| compound | theory | remark | result |
|---|---|---|---|
| migration of H atoms through the bulk copper lattice | rev-vdW-DF2 | the same calculation in r2SCAN missed its lab check | Q = E_f + Em (E_f = 0 if no defect must form) 0.32 eV |
| Co diffusion along the [1-100] symmetric tilt boundary with a (11-21) boundary plane in hcp Ru | RPBE | the same calculation in r2SCAN missed its lab check | [1-100] diffusion activation energy, migration plus any defect formation 3.14 eV; [11-2-6] diffusion activation energy, migration plus any defect formation 3.14 eV; activation energy in the easiest direction minus the bulk value -1.45 eV; activation energy in the easiest direction minus the bulk value, plus the segregation energy -1.69 eV |
| H diffusion along the Σ3 (110) twist grain boundary in bcc Mo | r²SCAN | this method missed its lab check | [1-12] diffusion activation energy, migration plus any defect formation 0.44 eV; [1-1-1] diffusion activation energy, migration plus any defect formation 0.45 eV; activation energy in the easiest direction minus the bulk value 0.27 eV; activation energy in the easiest direction minus the bulk value, plus the segregation energy -0.29 eV |
| Bi lattice diffusion in face-centred cubic Rh | RPBE | the same calculation in r2SCAN missed its lab check | Q = E_f + Em (E_f = 0 if no defect must form) 2.94 eV |